Calculated properties

HSE06+D3 gives Zr₃SeS₅ (space group R3) ((0001) biaxial strain, ε = +1%) an out-of-plane strain normal to (0001) of -0.397 %.

optB88-vdW gives BaSrAsI (space group R3m) a formation enthalpy of -1.72 eV/atom.

DFT (LDA) predicts that BaPdSnSi₂ (space group I4mm) has a formation enthalpy of -0.57 eV/atom.

r²SCAN-L predicts that InGa2AlAs4 (space group Amm2) (-3% uniaxial strain along [100], other dimensions held) has a strain energy per atom of 9.190 meV/atom and a uniaxial stress σ (positive in tension) of -4.016 GPa.

DFT-HSE06 gives AgNb₃O₈ (space group C2/c) a formation enthalpy of -2.41 eV/atom.

DFT-PBEsol gives Sb₃Se₂ (space group R3̄m) ((0001) biaxial strain, ε = -1.2%) an average volume per atom of 26.7 A^3/atom.

r²SCAN+D4 predicts that Sb4Se4BrCl3 (space group P3m1) (-2.4% uniaxial strain along [1-100]) has a calculated min. direct gap of 1.172 eV.

DFT-r2SCAN predicts that In2GaTe3 (space group P-3m1) (+2% biaxial strain in the (0001) plane) has a density of states within about 0.2 eV of the Fermi energy of 0.390 states/eV per atom, a Drude plasma energy ħω_p averaged over directions of 4.902 eV, a ħω_p,ab of 4.913 eV, an unscreened plasma frequency along c of 4.880 eV, a product of resistivity and electron mean free path, averaged over directions of 17.57 10⁻¹⁶ Ω m² and a ρ0λ within the basal plane of 17.17 10⁻¹⁶ Ω m².